Simulation summary

compound & symmetry & expt. & theory & result \\
\hline
ScHgCsI$_6$ & P2/m, No. 10 & - & r2SCAN & electron effective mass in the lightest direction 0.37 m₀; largest principal value of the conduction-band effective mass tensor 1.09 m₀; conduction-band density of states effective mass 0.67 m₀; vertical energy gap from the conduction band edge to the next band up 1.67 eV; smallest vertical gap to the next band up among states near the conduction band edge 1.57 eV; smallest principal effective mass of holes 0.81 m₀ \\
CaGeI4 & P21/m & - & r2SCAN & electron effective mass in the lightest direction 0.26 m₀; largest principal value of the conduction-band effective mass tensor 43.57 m₀; conduction-band density of states effective mass 2.49 m₀; vertical energy gap from the conduction band edge to the next band up 0.26 eV; smallest vertical gap to the next band up among states near the conduction band edge 0.13 eV; smallest principal effective mass of holes 1.33 m₀ \\
ordered KIn$_{0.5}$Al$_{0.5}$S$_2$ & I$\bar{4}$, No. 82 & - & r2SCAN & electron effective mass in the lightest direction 0.42 m₀; largest principal value of the conduction-band effective mass tensor 0.45 m₀; conduction-band density of states effective mass 0.41 m₀; vertical energy gap from the conduction band edge to the next band up 1.57 eV; smallest vertical gap to the next band up among states near the conduction band edge 1.49 eV; energy separation between the CBM and the opposite-spin conduction band edge 0.00 eV \\
TiSe$_3$ & P2$_1$/m, No. 11 & - & r²SCAN+rVV10 & electron effective mass in the lightest direction 0.19 m₀; largest principal value of the conduction-band effective mass tensor 2.69 m₀; conduction-band density of states effective mass 2.18 m₀; vertical energy gap from the conduction band edge to the next band up 0.30 eV; smallest vertical gap to the next band up among states near the conduction band edge 0.05 eV; smallest principal effective mass of holes 0.38 m₀ \\
PbCaBr$_4$ & P2$_1$2$_1$2, No. 18 & - & r2SCAN & electron effective mass in the lightest direction 1.40 m₀; largest principal value of the conduction-band effective mass tensor 6.26 m₀; conduction-band density of states effective mass 9.50 m₀; vertical energy gap from the conduction band edge to the next band up 0.21 eV; smallest vertical gap to the next band up among states near the conduction band edge 0.00 eV; smallest principal effective mass of holes 0.77 m₀ \\
TiPtTl$_2$S$_4$ & I4/mcm, No. 140 & - & PBE & electron effective mass in the lightest direction 0.132 m₀; largest principal value of the conduction-band effective mass tensor 1.323 m₀; conduction-band density of states effective mass 0.864 m₀; vertical energy gap from the conduction band edge to the next band up 0.61 eV; smallest principal effective mass of holes 0.365 m₀; maximum eigenvalue of the hole effective-mass tensor 1.468 m₀ \\
Bi2MgTe4 & R-3m & - & r²SCAN+rVV10 & electron effective mass in the lightest direction 0.21 m₀; largest principal value of the conduction-band effective mass tensor 0.34 m₀; conduction-band density of states effective mass 0.61 m₀; vertical energy gap from the conduction band edge to the next band up 0.48 eV; smallest vertical gap to the next band up among states near the conduction band edge 0.36 eV; smallest principal effective mass of holes 0.43 m₀ \\
InGeO$_3$ & P$\bar{3}$1m, No. 162 & - & r2SCAN & electron effective mass in the lightest direction 0.19 m₀; largest principal value of the conduction-band effective mass tensor 0.32 m₀; conduction-band density of states effective mass 0.27 m₀; vertical energy gap from the conduction band edge to the next band up 3.83 eV; smallest vertical gap to the next band up among states near the conduction band edge 3.58 eV; energy separation between the CBM and the opposite-spin conduction band edge 0.00 eV \\
MgGe2As2S2 & P-3m1 & - & r²SCAN+rVV10 & electron effective mass in the lightest direction 0.27 m₀; largest principal value of the conduction-band effective mass tensor 0.57 m₀; conduction-band density of states effective mass 1.28 m₀; vertical energy gap from the conduction band edge to the next band up 0.82 eV; smallest vertical gap to the next band up among states near the conduction band edge 0.60 eV; energy separation between the CBM and the opposite-spin conduction band edge 0.00 eV \\
SiAsH & P2$_1$/m, No. 11 & - & r²SCAN+rVV10 & electron effective mass in the lightest direction 0.13 m₀; largest principal value of the conduction-band effective mass tensor 11.7 m₀; conduction-band density of states effective mass 1.12 m₀; vertical energy gap from the conduction band edge to the next band up 0.62 eV; smallest vertical gap to the next band up among states near the conduction band edge 0.26 eV; smallest principal effective mass of holes 0.22 m₀ \\
monoclinic NaSbS$_2$ & - & - & r2SCAN & electron effective mass in the lightest direction 0.24 m₀; largest principal value of the conduction-band effective mass tensor 6.30 m₀; conduction-band density of states effective mass 1.86 m₀; vertical energy gap from the conduction band edge to the next band up 0.09 eV; smallest vertical gap to the next band up among states near the conduction band edge 0.00 eV; energy separation between the CBM and the opposite-spin conduction band edge 0.00 eV \\
InCa$_2$S$_2$Br$_3$ & C2/m, No. 12 & - & r2SCAN & electron effective mass in the lightest direction 0.21 m₀; largest principal value of the conduction-band effective mass tensor 16.18 m₀; conduction-band density of states effective mass 0.76 m₀; vertical energy gap from the conduction band edge to the next band up 0.63 eV; smallest vertical gap to the next band up among states near the conduction band edge 0.57 eV; smallest principal effective mass of holes 0.72 m₀ \\
Zn$_2$P$_2$Se$_6$ & R$\bar{3}$, No. 148 & - & r2SCAN & electron effective mass in the lightest direction 0.15 m₀; largest principal value of the conduction-band effective mass tensor 0.74 m₀; conduction-band density of states effective mass 0.25 m₀; vertical energy gap from the conduction band edge to the next band up 0.77 eV; smallest vertical gap to the next band up among states near the conduction band edge 0.69 eV; smallest principal effective mass of holes 0.50 m₀ \\
GaPbCl$_3$ & R3c, No. 161 & - & r2SCAN & electron effective mass in the lightest direction 0.49 m₀; largest principal value of the conduction-band effective mass tensor 1.58 m₀; conduction-band density of states effective mass 2.16 m₀; vertical energy gap from the conduction band edge to the next band up 0.26 eV; smallest vertical gap to the next band up among states near the conduction band edge 0.00 eV; smallest principal effective mass of holes 2.98 m₀ \\
Ga$_3$Cu$_3$Se$_4$Br$_4$ & P$\bar{4}$, No. 81 & - & r2SCAN & electron effective mass in the lightest direction 0.22 m₀; largest principal value of the conduction-band effective mass tensor 0.28 m₀; conduction-band density of states effective mass 0.22 m₀; vertical energy gap from the conduction band edge to the next band up 1.19 eV; smallest vertical gap to the next band up among states near the conduction band edge 1.10 eV; smallest principal effective mass of holes 1.13 m₀ \\
WBeN$_2$ & R3m, No. 160 & - & r2SCAN & electron effective mass in the lightest direction 0.65 m₀; largest principal value of the conduction-band effective mass tensor 1.14 m₀; conduction-band density of states effective mass 3.07 m₀; vertical energy gap from the conduction band edge to the next band up 0.99 eV; smallest vertical gap to the next band up among states near the conduction band edge 0.59 eV; smallest principal effective mass of holes 0.35 m₀ \\
KZnAs & P63/mmc & - & r2SCAN & electron effective mass in the lightest direction 0.071 m₀; largest principal value of the conduction-band effective mass tensor 0.361 m₀; conduction-band density of states effective mass 0.115 m₀; vertical energy gap from the conduction band edge to the next band up 0.57 eV; smallest principal effective mass of holes 0.274 m₀; maximum eigenvalue of the hole effective-mass tensor 5.94 m₀ \\
Be$_2$ZnI$_4$Br$_2$ & Ibam, No. 72 & - & r2SCAN & electron effective mass in the lightest direction 1.36 m₀; largest principal value of the conduction-band effective mass tensor 1.76 m₀; conduction-band density of states effective mass 1.42 m₀; vertical energy gap from the conduction band edge to the next band up 0.55 eV; smallest vertical gap to the next band up among states near the conduction band edge 0.35 eV; energy separation between the CBM and the opposite-spin conduction band edge 0.00 eV \\
BeCrO4 & I-4 & - & r2SCAN & electron effective mass in the lightest direction 4.48 m₀; largest principal value of the conduction-band effective mass tensor 11.84 m₀; conduction-band density of states effective mass 7.87 m₀; vertical energy gap from the conduction band edge to the next band up 0.37 eV; smallest vertical gap to the next band up among states near the conduction band edge 0.11 eV; smallest principal effective mass of holes 5.05 m₀ \\
SnInSeCl & Pmn2$_1$, No. 31 & - & r2SCAN & electron effective mass in the lightest direction 0.15 m₀; largest principal value of the conduction-band effective mass tensor 0.46 m₀; conduction-band density of states effective mass 0.38 m₀; vertical energy gap from the conduction band edge to the next band up 0.87 eV; smallest vertical gap to the next band up among states near the conduction band edge 0.65 eV; smallest principal effective mass of holes 0.18 m₀ \\
SnMnCs$_2$Cl$_6$ & P4/mbm, No. 127 & - & r²SCAN+rVV10 & electron effective mass in the lightest direction 0.41 m₀; largest principal value of the conduction-band effective mass tensor 1.09 m₀; conduction-band density of states effective mass 0.75 m₀; vertical energy gap from the conduction band edge to the next band up 0.32 eV; smallest vertical gap to the next band up among states near the conduction band edge 0.19 eV; energy separation between the CBM and the opposite-spin conduction band edge 0.00 eV \\
chalcopyrite InCuTe$_2$ & - & electron mass 0.155 m_e (density-of-states, donor degeneracy factor 1/2 assumed, carrier concentration vs temperature), hole mass 0.158 m_e (chalcopyrite, split-off, optical) & r2SCAN & electron effective mass in the lightest direction 0.06 m₀; largest principal value of the conduction-band effective mass tensor 0.07 m₀; conduction-band density of states effective mass 0.06 m₀; vertical energy gap from the conduction band edge to the next band up 0.97 eV; smallest vertical gap to the next band up among states near the conduction band edge 0.86 eV; smallest principal effective mass of holes 0.50 m₀ \\
In$_4$Cd$_5$Ag$_2$Se$_{12}$ & P2$_1$, No. 4 & - & r²SCAN+rVV10 & electron effective mass in the lightest direction 0.13 m₀; largest principal value of the conduction-band effective mass tensor 0.16 m₀; conduction-band density of states effective mass 0.14 m₀; vertical energy gap from the conduction band edge to the next band up 1.09 eV; smallest vertical gap to the next band up among states near the conduction band edge 0.95 eV; energy separation between the CBM and the opposite-spin conduction band edge 0.00 eV \\
Ge4Te3I2 & Cm & - & r2SCAN & electron effective mass in the lightest direction 0.25 m₀; largest principal value of the conduction-band effective mass tensor 5.18 m₀; conduction-band density of states effective mass 1.12 m₀; vertical energy gap from the conduction band edge to the next band up 0.10 eV; smallest vertical gap to the next band up among states near the conduction band edge 0.04 eV; smallest principal effective mass of holes 0.14 m₀ \\